Simulation summary

CsCl-type RuSi(110) / O (3.3 atoms/nm²) / CsCl-type RuSi(110) stack, stack given from the bottom upwards, close-packed rows aligned; DFT-r2SCAN (remark: an idealized interface; a lower structure may exist); Bader net charge per nm² of interface, O: -5.3 e/nm²
elementary step NH3* → NH2* + H* over Mo(110) in the presence of 1.7 adsorbed PhEt molecules per nm², 1.75 nm² cell, PhEt: ethylbenzene; optB88-vdW//rev-vdW-DF2 (remark: the same calculation in rev-vdW-DF2 missed its lab check on clean surfaces' barriers; the search may have missed a lower arrangement of the layer); activation energy (Ea) relative to the adsorbed reactant state: 0.75 eV; reverse barrier height, Eb,rev, from products at infinite separation on the surface: 1.70 eV
electron-impact fragmentation of TeH(SH) gas into the cation Te(SH)⁺ and the atomic anion H⁻; PBE0-D3(BJ)//ωB97X-D3(BJ) (remark: not checked against measurements; a ground state's spin is unsure); thermochemical threshold at 0 K: 10.41 eV
4H-SiC (P63mc), interstitial Mo, net spin 2 μB at charge +2 and 1 μB at charge +1; HISS (remark: the spin is unsure; this method missed its lab check); charge-state transition level (+/2+) referenced to the VBM: 1.18 eV; charge-state transition level (+/2+) under the CBM: 2.50 eV
Rh cluster (n = 3) deposited on α-cristobalite SiO2(101) with 4.9 Q³ (single) silanols per nm², most stable structure located, not reacted with the substrate; r2SCAN+rVV10 (remark: this method missed its lab check; rests on an intact structure that is metastable against reacting with the surface); formation energy per atom with respect to bulk metal: 3.31 eV; cohesive energy per atom of the adsorbed cluster, including its bonding to the surface, vs. free atoms (positive = bound): 2.48 eV
porous organosilicate glass (SiCOH) with two methyl groups to three Si (modelled as Si27C18O45H54), reaction Si-CH3 + HF → Si-F + CH4 of one molecule with one Si-CH3 bond, at one 1.84 Å bond picked for a low transition state, with the attacked Si bonded to O at 1.62, O at 1.62, O at 1.63 and C at 1.84 Å, and the leaving C to H at 1.09, H at 1.09, H at 1.10 and Si at 1.84 Å at angles of 110°, 111° and 111° to the bond; r2SCAN+rVV10 (remark: barely checked against measurements; the glass is a bond-switching model; probably about 0.2 eV too low, to judge by coupled cluster on molecules); reaction barrier measured from the free molecule and the empty glass: 1.25 eV; reaction barrier measured from the molecule's most stable state beside the bond: 1.71 eV
theta-Al2O3 (C2/m), vacancy of Al next to a vacancy of O, charge +2, spin 3/2, on the Al site with 4 O at a mean 1.77 Å and the O site with 3 Al at a mean 1.83 Å, about Cs symmetry, nucleus: Al with 6 O at 1.85 to 1.93 Å, part of the defect, 3.52 Å from the atom with the most spin; PBEsol on HSE06 geometries (remark: the ground state is unsure); ²⁷Al nuclear quadrupole coupling constant (NQCC): -6.76 MHz; site spin magnetisation (Voronoi-cell integration): -0.011 electrons
Si(110), with one H on each top Si atom, Si atom (in C3H9Si; bonded to 3 C, and to Si of the surface) of the adsorbed product of the step Si-H* + SiMe3(NMe2) → Si-SiMe3* + HNMe2, coverage 0.80 per nm²; r2SCAN+rVV10 (remark: the product may have lower forms); shortest Si–C bond: 1.87 angstrom; maximum Si–C bond length: 1.88 angstrom; adsorbate–surface Si–Si bond length: 2.40 angstrom; Δz above the uppermost heavy atom of the adsorbate-free surface: 2.5 angstrom
rutile TiO2 with 1 Ti replaced by Zr in a supercell of 8 formula units, (110) film with the in-plane lattice parameters of MoO2, Cm symmetry, ideal rutile axes ordered a ≤ b, one domain, cell shape and volume fixed, 0 K; DFT-PBEsol (remark: the same calculation in r2SCAN+rVV10 missed its lab check; for one orientation of the dopants; the cell is polar, so this may be a frozen ferroelectric's response; undoped rutile TiO2 comes out much too soft); min. principal dielectric constant (static): 31.9; intermediate principal static dielectric constant: 81.4; maximum static dielectric eigenvalue ε_max: 92.5
gas-phase reaction AlCl2(iPr-amd) → AlCl2 + iPr-amd, iPr-amd: N,N'-diisopropylacetamidinato; a collision-limit estimate on ωB97M-V//PBE0-D3(BJ) (remark: not checked against measurements); upper-limit estimate of log10(k∞ / s⁻¹) at T = 200 °C: -38.6; upper-limit estimate of log10(k∞ / s⁻¹) at T = 300 °C: -28.2; upper-limit estimate of log10(k∞ / s⁻¹) at T = 400 °C: -21.0
CH3NH* → CH3* + NH* on the Si-terminated C49-TiSi2(021) surface (a < c < b); harmonic transition-state theory on RPBE//rev-vdW-DF2; base-10 logarithm of the forward reaction rate constant in s⁻¹ at 200 °C: -9.2; base-10 logarithm of the forward reaction rate constant in s⁻¹ at 300 °C: -5.2; base-10 logarithm of the forward reaction rate constant in s⁻¹ at 400 °C: -2.3; log10 kb (s⁻¹ per site, unit coverages) at 300 °C: -10.4
gas-phase silyl group transfer between BCl3 and SiHCl3 producing BCl2SiCl3 and HCl; CCSD(T)//ωB97X-D3(BJ) (remark: not checked against measurements); reaction enthalpy ΔHr (298 K): 86.3 kJ mol⁻¹
glassy InGaZnO4, In atom (bonded to 5 O; 2.48 Å from the defect) at interstitial H (charge -1; as a hydroxyl; nearest metals In at 2.5 Å, In at 2.5 Å, In at 2.6 Å, Zn at 2.9 Å and Ga at 3.1 Å); HSE06 on r2SCAN geometries (remark: such values missed their lab check, which had only other elements; a learned potential made the glass; metals trap two of the electrons, and in HSE06 such forms are almost never as stable as charge +1; includes a lasting rearrangement of the glass; the sign means little, as η is near 1); ¹¹⁵In NQCC (C_Q): 322 MHz
amorphous oxide of Ga and Zn in the atomic ratio 1:5, O atom (bonded to 1 Ga and 3 Zn; 3.26 Å from the defect) at interstitial H (charge -1; as H on metal; nearest metals Zn at 1.6 Å, Zn at 1.7 Å, Zn at 3.2 Å, Zn at 3.2 Å and Zn at 3.2 Å); LAK on r2SCAN geometries (remark: such values missed their lab check; a learned potential made the glass; usually not the lowest form at this charge); oxygen-17 quadrupolar coupling C_Q: 2.42 MHz
Al5Mo (R-3c), Cl on Al's site, the 12c Al site; LAK + defect scattering theory (remark: not checked against measurements); isotropic average of the dilute-limit defect resistivity per at.%: 39.2 μΩ cm per at.%
outward diffusion of F at the Ru(0001) surface, 1.7 F atoms/nm², from its most stable site 2.15 to 4.3 Å deep to that on the surface; RPBE + harmonic transition-state theory on rescaled rev-vdW-DF2 geometries and vibrations (remark: not checked against measurements); log10 k (k in s⁻¹) at 200 °C: -1.0; log10 k (k in s⁻¹) at 300 °C: 1.4; log10 k (k in s⁻¹) at 400 °C: 3.1